Calculated properties

When Pd6Sn2Sb (P-62m) is calculated with r2SCAN, the Pd 4d partial density of states at the Fermi level per eV per Pd atom is 0.13, the Sn 5s partial density of states at the Fermi level per eV per Sn atom is 0.052, the Sn 5p partial density of states at the Fermi level per eV per Sn atom is 0.27, the Sb 5s partial density of states at the Fermi level per eV per Sb atom is 0.040 and the Sb 5p partial density of states at the Fermi level per eV per Sb atom is 0.30.
When TiTaPd$_4$ (P4/mmm) is calculated with r2SCAN, the bulk elastic modulus is 201 GPa.
We ran r2SCAN on Sr$_2$IrCuAl$_4$ (Amm2) and found that its volume-specific absorption cross-section σ$_{abs}$/V of a small sphere in H₂O (400–700 nm) is 24 μm²/μm³ and its volume-specific absorption cross-section σ$_{abs}$/V of a small sphere in H₂O (700–1350 nm) is 6.4 μm²/μm³.
We ran r2SCAN+rVV10 on AmS2I2 (P-1) and found that its computed smallest valence-to-conduction band separation at the same k-point is 0.32 eV and its computed energy gap including spin-orbit interaction is 0.00 eV.
When Ba$_2$SrZn$_2$Ge$_2$ (R$\bar{3}$m) is calculated with r2SCAN+rVV10, the C11 is 85.9 GPa, the C12 is 14.4 GPa, the C13 is 9.3 GPa, the C33 is 49.1 GPa, the C44 is 2.0 GPa and the C14 is 1.5 GPa.
When RbHgF$_5$ (C2/m) is calculated with HSE06, the computed bandgap energy is 1.28 eV.
We ran r2SCAN+rVV10 on Y6RhSb2 (P-62m) and found that its main component V$_{zz}$ of the EFG tensor at Rh is 10.9 ×10²¹ V/m², its EFG asymmetry parameter η at the Rh site is 0.00, its main component V$_{zz}$ of the EFG tensor at Sb is -2.83 ×10²¹ V/m², its EFG asymmetry parameter η at the Sb site is 0.00, its Sb NQCC (absolute value) is 37.1 MHz and its highest Sb NQR frequency is 11.1 MHz.
When Pr$_3$Mn$_4$Sn$_4$ (Immm) is calculated with r2SCAN (remark: 4f moments left out), the d ln M/d ln V is 0.38 and the bulk modulus under hydrostatic loading is 68.5 GPa.